| formula | system | method | remark | ground-state q_Bader(Mo) [e] | Q_Bader of Mo (final state, incl. core-hole charge) [e] | max–min spread in initial-state Mo 3d5/2 chemical shifts among like atoms [eV] |
|---|---|---|---|---|---|---|
| O(2×1)/Mo(110) with threefold-hollow adsorption at θ_O = 0.5 | surface Mo atom (bonded to O and 10 Mo, and to F of the adsorbate; 1.2 Å below the adsorbate-free surface's top heavy atom; one of 3 alike) beside reacted ClF3 (split into Cl (on Mo) and 3 × F (on Mo)), surface concentration Γ = 0.89 nm⁻² | r2SCAN on r2SCAN+rVV10 geometries | other products may be lower | 0.56 | 0.12 | 0.18 |